Simulation summary

When a neutral Na vacancy defect (v(Na)) in Na3N (space group Pm-3m) (32-atom simulation cell) is calculated with DFT-r2SCAN, the electronic density of states near the Fermi level (within about 0.4 eV) is 0.767 states/eV per atom.

We ran DFT-HSE06 on Sr2CdAs2 (100) (space group Cmc2_1) (d_slab = 8.8 Å) and found that its computed lowest direct band-gap energy E_dir is 0.910 eV.

When Al23RhO36 (space group Cm) is calculated with DFT-HSE06, the computed widest band gap in the vicinity of the Fermi level is 4.737 eV and the computed gap between the highest occupied and lowest unoccupied levels is 4.737 eV.

We ran DFT-r2SCAN on CoAg2Al2 (110) (space group I4mm) (d_slab = 14.6 Å) and found that its electronic density of states near the Fermi level (within about 0.2 eV) is 0.396 states/eV per atom, its spin polarization P close to the Fermi level is -13.08 % and its maximum site-projected spin moment is 1.679 μB.

We ran MACE-MPA-0 (machine-learned potential) on a neutral La-on-Pd antisite (La(Pd)) in LaPdZnGe2 (space group I-4m2) (25-atom supercell, referenced to the pure elements) and found that its E_f is 2.41 eV.

When a neutral Mg vacancy defect (v(Mg)) in MgYAu4Al2 (space group R-3m) (32-atom simulation cell) is calculated with AM05, the electronic density of states near the Fermi level (within about 0.4 eV) is 0.367 states/eV per atom.

We ran MACE-MPA-0 (machine-learned potential) on AgInS2O8 (space group C2/m) and found that its average volume per atom is 14.7 Å3/atom.

When Mo on the Nb site (Mo(Nb)) (site 4 of 4) in ordered Ta0.25Nb0.75As0.125P0.875 (space group Amm2) (1-in-12 replacement) is calculated with DFT (LDA), the computed gap between the highest occupied and lowest unoccupied levels is 0.000 eV.

When a neutral Br vacancy in a sheet of YFBr2 (36-atom cell) is calculated with DFT-HSE06 (remark: doubtful), the CBM depth below vacuum is 3.23 eV.

When Nb on the Si site (Nb(Si)) in tetragonal SiS2 (space group I-42d) (1-in-8 replacement) is calculated with RS-DDH, the computed widest band gap in the vicinity of the Fermi level is 2.223 eV, the computed gap between the highest occupied and lowest unoccupied levels is 2.223 eV, the total magnetic moment per cell is 1 μB and the maximum site-projected spin moment is 0.620 μB.

We ran HISS+SOC on the (010) surface of Ga3AlN2As2 (space group Cm) (8.9 Å film) and found that its computed lowest direct band-gap energy E_dir is 1.238 eV.

When a neutral Y-on-Zn antisite (Y(Zn)) in YInZnS3 (space group Cmcm) (36-atom simulation cell) is calculated with HISS (remark: doubtful), the computed widest band gap in the vicinity of the Fermi level is 0.812 eV.